formula & symmetry & case & functional & largest screened d-shell local moment in the paramagnetic phase [μB] & largest instantaneous d-electron local moment [μB] & ratio of the quasiparticle effective mass to the band mass \\
\hline
Ni3Sn & Fm-3m & - & PBEsol+DMFT & 0.162 & 1.000 & 1.545 \\
orthorhombic ScCu3O6 & Cmmm, #65 & uniaxial strain ε = -0.5% along [010] & PBEsol+DMFT & 0.394 & 1.012 & 1.623 \\